[DFT (PBEsol)] rutile TiO2 with 2 Sc for Ti and 1 O vacancy in 8 formula units, lowest arrangement found, (101) film clamped to the lattice of IrO2, space group P1, the ideal rutile cell's axes (remark: not checked against measurements; the film keeps a shear from its dopants' order; undoped rutile TiO2 comes out much too soft; includes local shifts around the defects): polarization estimated from nominal ionic charges = 7.6 μC/cm2
[PBEsol ΔSCF on r²SCAN+rVV10 geometries] bare monoclinic HfO2(001), N atom (bonded to 2 C and Si, and to Hf of the surface) of intact adsorbed SiMe3(NMe2), coverage 0.95 per nm² (remark: not checked against measurements; the surface is metastable, as it has a lower form; a bond of the surface opens): ΔEB(N 1s) relative to N bound to one Si and 2 C in gaseous (CH3)3SiN(CH3)2 = 1.22 eV
[r²SCAN ΔSCF on r²SCAN+rVV10 geometries] dried amorphous SiO2, with strained, exposed Si and 1.4 free OH per nm², C atom (bonded to 2 H and 2 C; C-C 1.51 to 1.52 Å) of intact adsorbed (benzene)(1,3-cyclohexadiene)ruthenium, coverage 0.69 per nm² (remark: its lab check passed, but had no case like this; one small patch, and a learned potential made the glass; the surface is metastable, as it has a lower form): C 1s core ionization energy (relative to the vacuum level of the surface with no adsorbate, calibrated using one experimental peak) = 291.35 eV
[PBEsol on HSE06 geometries] HfSiO4 (I41/amd), Si on Hf's site next to Y on Hf's site, charge -2, spin 1/2, about C1 symmetry, nucleus: O with 1 Si at 1.59 Å and 1 Hf at 2.08 Å, 2.72 Å from the atom with the most spin: ¹⁷O Fermi contact term = -62.3 MHz, ¹⁷O anisotropic hfi parameter (A∥ − a)/2 = -5.59 MHz, oxygen-17 quadrupole coupling constant (QCC) = -2.39 MHz, net unpaired spin inside the atomic Voronoi polyhedron = 0.057 electrons
[DFT (PBEsol)] Cu (Fm-3m, cubic), Hf randomly substituted for Cu, concentration of 2.9 per 100 host sites: minimum Hf–Hf nearest-neighbor distance = 2.85 Å, d_min(Hf–Cu) = 2.51 Å, minimum Cu–Cu nearest-neighbor distance = 2.42 Å
[r²SCAN+rVV10//rev-vdW-DF2] dissociation of adsorbed CH2CH into C2H2* and H* on Al-terminated NiAl(100) (remark: not checked against measurements): energy change of the surface reaction, each species adsorbed on its own = -0.20 eV
[DFT (r2SCAN)] AlSb (F-43m) with O on 3.12% of the Sb sites (5.4×10²⁰ cm⁻³), periodic array of neutral dopants, at the undoped r2SCAN+rVV10 lattice, site symmetry 3m, no spin-orbit coupling (remark: not checked against measurements): theoretical band-centre energy of the second-lowest majority-spin gap-state band, referenced to the VBM = 1.35 eV, theoretical E_min − E_VBM of the second-lowest majority-spin impurity band in the gap = 1.15 eV, theoretical E_max of the second-lowest majority-spin gap-state band above the VB edge = 1.50 eV, filling of the second-lowest spin-majority impurity band within the gap = 0.0 %, localisation on O of the next-to-lowest majority-spin impurity band in the gap = 4 %, projected weight on the oxygen dopant's neighbours of the second-lowest majority-spin impurity band in the band gap = 27 %
[ωB97M-V/SMD//B3LYP-D4] OH⁻-induced splitting of the Si–N bond of the water-solvated silicon nitride cluster SiF3-NHSiH3, with 2 extra explicit water molecules and 1 M etchant, via an associative route other than the lowest route identified (remark: this method missed its lab check; ωB97M-V's Si-N barriers are far below those from measured etch rates): Δ‡G at 25 °C (greatest increase from the reactants or any preceding local minimum) = 69.5 kJ mol⁻¹
[r²SCAN ΔSCF on r²SCAN+rVV10 geometries] clean (0001) surface of cobalt, Cl atom (bonded to 3 Co of the surface; one of 2 alike) of the adsorbed product of the step TiCl3* → TiCl2* + Cl* (earlier: TiCl4 dissociates at its bond to Cl), adsorbed at an areal density of 1.19/nm² (remark: not checked against measurements; the product may have lower forms): Cl 2p3/2 binding energy shift relative to Cl bonded to Ti in gas-phase TiCl4 (work function of the adsorbate-free surface added) = -2.39 eV, Cl 2p3/2 BE shift, initial-state part (adsorbate-free surface WF added, reference: Cl bonded to Ti in gas-phase TiCl4) = 0.27 eV, Cl 2p3/2 BE shift due to final-state effects, referenced to Cl bound to Ti in TiCl4 vapor (WF of the adsorbate-free surface added to the BE) = -2.66 eV
[one-shot HSE06 on r²SCAN+rVV10 orbitals and geometries] freestanding (0001)-oriented film of wurtzite AlN (P63mc, 7 cation layers thick), p(2×2), +P face capped with 3 OH⁻ and −P face with 3 H⁺, 1 Ga on Al sites per 33 Å², dopants in the top cation layer of the −P face (remark: the same calculation in r2SCAN+rVV10 missed its lab check): E(Ga at site) − E(Ga at mid-film), negative if favorable = -0.076 eV per Ga
[r²SCAN on HSE06 geometries] wurtzite AlN, (Hf(Al) + Y(Al)) complex, charge -1, spin 1, about Cs symmetry, nucleus: Al with 4 N at 1.82 to 1.90 Å, 5.47 Å from the atom with the most spin, mean of 2 alike (remark: the isotropic part lacks core polarization): a_iso(²⁷Al) = 15.1 MHz, ²⁷Al anisotropic hyperfine constant b (A∥ = a + 2b) = 0.72 MHz
[G0W0@ωB97X-D3(BJ)//ωB97X-D3(BJ)] gaseous CoCp(CO)(OH2), name: aqua(carbonyl)(cyclopentadienyl)cobalt (remark: not checked against measurements; a ground state's spin is unsure): binding energy of occupied level 7, counted from the highest, with levels of like energy grouped = 8.5 eV, binding energy of occupied level 8, counted from the highest, with levels of like energy grouped = 8.6 eV, binding energy of occupied level 9, counted from the highest, with levels of like energy grouped = 9.0 eV, binding energy of occupied level 10, counted from the highest, with levels of like energy grouped = 9.9 eV, binding energy of occupied level 11, counted from the highest, with levels of like energy grouped = 10.1 eV, binding energy of occupied level 12, counted from the highest, with levels of like energy grouped = 12.7 eV
[DFT (r2SCAN)] anatase TiO2 (I41/amd), Zn on Ti's site, net spin 2 μB at charge +2 and 1 μB at charge +1 (remark: the same atoms are lower as another defect; one charge would lose its carrier to a band; the host also self-traps holes; from an extrapolated curve; such barriers missed their lab check, and real ones can be far lower): height of the crossing point above the initial-state minimum in the configuration coordinate diagram, hole capture at q = +1 = 0.15 eV
[optB88-vdW//rev-vdW-DF2] AlI on θ-CuAl2(101), Al/Cu termination (remark: the same calculation in rev-vdW-DF2 missed its lab check): adsorption energy ΔE_ads (exothermic negative) = -1.91 eV, formation energy (reference species: Al(s), HI(g), H2(g)) = -1.59 eV
[HSE06 on r²SCAN+rVV10 geometries] Pca2₁ HfO2 with 6.25% Sr on cation sites, compensated by vacancies on 3.12% of O sites, Hf30Sr2O62 SQS (one configuration), (111) film strained biaxially by +2%, collective polarization reversal, o-t-o path (remark: not checked against measurements; the polar phase is strongly distorted; the tetragonal structure is distorted; the reversed state isn't stable): kinetic barrier to reach the tetragonal polymorph = 15.8 meV per formula unit
[HISS] substitutional Zn on an Hf site near the amorphous HfO2/amorphous InGaZnO4 interface, interface 2, 0.5 Å into amorphous HfO2, O coordination 8, Fermi energy at the top of the a-InGaZnO4 valence band, referenced to hcp Zn and hcp Hf (remark: one site in one model; a hybrid's energy for a metal is a doubtful reference; not checked against measurements): formation energy (q = -1) = 12.32 eV, formation energy (q = -2) = 14.54 eV